Computed values

TiGeO₄ (Cmmm), 10 GPa; LDA; computed band gap 1.28 eV
vacancy-ordered double perovskite cesium hexachlorostannate(IV); WC; formation energy -1.60 eV/atom